Computed values

Ta3Al2N in P4132 was studied in r2SCAN, where its volumetric mass density equals 11.81 g/cm³, its E_hull (compound itself excluded from the hull) equals 2 meV/atom, its E_coh per atom equals 6.70 eV atom⁻¹ and its density of states at the Fermi energy equals 0.26 per eV per atom.

hexagonal GaInO3 in P63/mmc, no. 194 was studied in r2SCAN+rVV10, where its energy of the next band above the CBM at the same k-point, relative to the CBM equals 2.38 eV, its smallest energy separation to the next band among states near the valence band maximum equals 0.02 eV, its lowest hole effective mass in any crystal direction equals 1.50 m_0, its effective hole mass m_h* along the direction of largest mass equals 4.08 m_0, its magnitude of the exchange splitting of the valence band edge equals 0.00 eV and its energy separation between the highest and second-highest valence bands at the VBM k-point equals 0.30 eV.

ZnInAsTe in R3m was studied in ensemble Monte Carlo (on r2SCAN's valleys corrected by HSE06), where its drop in electron drift velocity from its peak to its value at twice the peak field equals 28 %, its peak electron drift velocity equals 2.04 10⁷ cm/s, its electric field to reach 90% of the maximum electron drift velocity equals 4.4 kV/cm, its longitudinal electron mobility (∥ E, Monte Carlo) equals 5500 cm² V⁻¹ s⁻¹, its threshold field E_th for peak electron velocity equals 6.3 kV/cm and its mean electron velocity over the first 50 nm of travel (E = 100 kV/cm) equals 5.61 10⁷ cm/s.

AuKSe in Cmcm, no. 63 was studied in r2SCAN+rVV10, where its volumetric mass density equals 6.11 g/cm³, its E_hull (compound itself excluded from the hull) equals -23 meV/atom and its E_coh per atom equals 3.28 eV atom⁻¹.